Calculated properties

orthorhombic La2OTeS in Ima2 was studied in SCAN+rVV10, where its volume equals 25 Å³/atom.

Within HSE06 hybrid DFT, tetragonal HgPbTe2 in P-4m2 is found to have a calculated band gap of 0.4 eV.